Computed values

r²SCAN+U+rVV10 predicts that NiCrCl6 [P-31m] has a colour CIELAB (L*) of 40, a colour CIELAB (a*) of 0.00, a colour CIELAB (b*) of -9 and a colour CIELAB (C*) of 9.